Calculated properties

compound	space group	method	remark	energy of mixing from ScPdAgZn and ScCoAgZn in the F-43m structure [meV/atom]
Sc3Co2PdAg3Zn3	Imm2	DFT-HSE06	doubtful	-0.176